Computed values

| Crystal | System | Theory | Si-C Wiberg bond order (bond to the leaving group) | q_IAO(central Si) [e] | Intrinsic atomic orbital (IAO) charge of the departing carbon [e] |
|---|---|---|---|---|---|
| intermediate in the aqueous cleavage of the Si-C bond of SiF3-CH3 (a cluster model of a low-k organosilicate) by HF | 3 further explicit waters, etchant at 1 mol/L, associative path; at this point: adduct | ωB97M-V/SMD//B3LYP-D4 | 0.80 | 1.95 | -0.94 |